Simulation summary

pristine ruthenium (0001) substrate, surface Ru atom (bonded to 2 H and 9 Ru; level with the adsorbate-free surface's top heavy atom) beside reacted H2 (split into 2 × H (on Ru)), coverage 0.99 per nm² / RPBE ΔSCF on r2SCAN+rVV10 geometries (remark: other products may be lower) / Ru 3d5/2 core-level binding energy relative to EF (calibrated against one experimental peak): 279.73 eV / Ru 3d5/2 core-level shift with respect to the substrate line: -0.26 eV
near-interface O vacancy in a-Al₂O₃/β-Ga₂O₃(2̄01), 1.1 Å into the amorphous Al2O3 from interface 1 / TASK (remark: one site in one model; shallow levels aren't counted; a lower structure may be missing) / stable charge with the Fermi level at the VBM of β-Ga2O3: 2 e / stable charge with the Fermi level at the CBM of β-Ga2O3: 0.00 e
amorphous InGaZnO₄ quenched at 3 K/ps, Ga atom (bonded to 4 O; 2.54 Å from the defect) at interstitial H (charge -1; as a hydroxyl; nearest metals Zn at 2.4 Å, Ga at 2.5 Å, In at 2.6 Å, In at 2.7 Å and Zn at 3.0 Å) / HSE06 on r2SCAN geometries (remark: such values missed their lab check; a learned potential made the glass; it may ionize in a larger cell; metals trap two of the electrons, and in HSE06 such forms are almost never as stable as charge +1; includes a lasting rearrangement of the glass) / ⁷¹Ga quadrupolar coupling constant C_Q: 20.6 MHz
alpha-Al₂O₃, Auᵢ, charge +1, atom: Al with 6 O at 1.80 to 1.94 Å and 2 Al at 2.31 to 2.32 Å, part of the defect / r2SCAN ΔSCF (remark: such values missed their lab check, which had only other elements) / Al 2p BE shift vs. pristine crystal: 0.70 eV / initial-state component of the aluminum 2p XPS chemical shift, referenced to the defect-free host: 0.87 eV / core-hole screening component of the aluminum 2p XPS chemical shift vs. the defect-free crystal: -0.17 eV